Within SG4, Mo2Te3S in Cm (remark: doubtful: it includes the strain energy of another functional's geometry) is found to have a mixing enthalpy with respect to R3m MoS2 and R3m MoTe2 of 13.15 meV atom⁻¹.